With r2SCAN meta-GGA, we obtain for O_i near the a-HfO$_{2}$/a-In$_{2}$O$_{3}$ interface (layer: amorphous In$_{2}$O$_{3}$, distance from interface 1: 6.8 Å, bonded atoms: 1 In + 2 O (charge +2), 4 In (charge -2)) (remark: one site in one model; the glass itself may hold the carrier; the defect moves or rebonds away from this site; its depth differs with its charge; the same calculation in HSE06 missed its lab check) a transition level above valence band of amorphous In2O3 (+2/0) of 0.68 eV.